Simulation summary

The reaction Zn-O-H* + LaCp3 → Zn-O-La(C5H5)2* + CpH (next cycle's ligand exchange; following O-H* + ZnMe2 → O-ZnMe* + CH4 and then O-ZnMe* + H2O → O-Zn(OH)* + CH4; the grafted Zn is bonded to one O and one OH of the surface) on α-cristobalite SiO2(101) slab with 4.9 single Si–OH groups per square nanometer of surface (1.63 nm² surface cell) was studied in HSE06-D3(BJ)//r2SCAN+rVV10 (remark: not checked against measurements; includes a rearrangement of the surface; other bonds change too), where its binding energy of the reactant to the surface (negative if bound) equals -1.67 eV.